r2SCAN meta-GGA run on a Si dangling bond (backed by three O) near the interface of SiO2 on the polar faces of 4H-SiC, 4.6 Å into the amorphous SiO2 from interface 1, the Si face, (0001), of 4H-SiC against SiO2, total charge 0, reaction: Si-H + H′2 → Si-H′ + HH′ (remark: one path at one site in one model; the same calculation in HSE06 missed its lab check) finished: activation barrier in the forward direction = 2.81 eV, reverse barrier = 2.78 eV, reaction energy, ΔE = 0.03 eV
r2SCAN meta-GGA run on a Si dangling bond (backed by two O and one Si) near the interface of SiO2 on Si(110), 1.4 Å into the amorphous SiO2 from interface 1, total charge 0, reaction: Si• + HCl → Si-Cl + H (remark: one path at one site in one model; not checked against measurements) finished: activation barrier in the forward direction = 0.60 eV, reverse barrier = 0.63 eV, reaction energy, ΔE = -0.03 eV
HSE06 hybrid DFT run on defect-free In-O bonding site near the interface of an a-SiO2 film on a-InGaZnO4 (model 2), 0.4 Å into the amorphous SiO2 from interface 1, total charge 0, reaction: In-O + NH3 → In-NH2 + H-O (remark: one path at one site in one model; the bonds that change differ from those named; may include a change elsewhere in the stack; not checked against measurements) finished: activation barrier in the forward direction = 2.96 eV, reverse barrier = 0.15 eV, reaction energy, ΔE = 2.81 eV